Simulation summary

| Formula | Space group | Case | Method | Result |
|---|---|---|---|---|
| TbRe2 | P63/mmc | - | DFT-r2SCAN | energy width of the hyperbolic regime 0.00 eV; C* 5; color coordinate L* 82; a* (CIE 1976 L*a*b*) 0.00; color coordinate b* 5; minimum ħω_p over polarizations 3.81 eV |
| HgCd₃As₂Br₂ | Pmma | - | DFT-HSE06 | calculated energy band gap 1.81 eV |
| PrNi₅P₂ | Immm | - | DFT-r2SCAN | ΔHf -0.70 eV per atom |
| ScAu2Sn | Fm-3m | (331) surface | DFT-r2SCAN | surface energy per unit area 0.79 J m⁻² |
| Ta₆Fe₇ | R3̄m | - | DFT-r2SCAN | average volume per atom 14.3 Å^3/atom |
| PbSn2GeTe4 | Cm | (102) surface | r2SCAN+rVV10 | surface energy per unit area 0.37 J m⁻² |
| Al2WN4 | R-3 | - | DFT-HSE06 | calculated lowest direct bandgap 3.91 eV |
| Pd5TlTe2 | I4/mmm | - | DFT-r2SCAN | minimum eigenvalue of the electron-phonon resistivity tensor ρe-ph at 300 K 34.25 μΩ-cm; ratio of the resistivity along the least conductive direction to that along the most conductive 3.89; ρph(77 K) from Ziman's formula with r2SCAN 9.25 μΩ-cm; r2SCAN phonon-limited TCR at 300 K 0.346 % per K; Drude relaxation time at 300 K (r2SCAN) 11.7 fs; unscreened plasma frequency ωp from the r²SCAN functional 3.03 eV |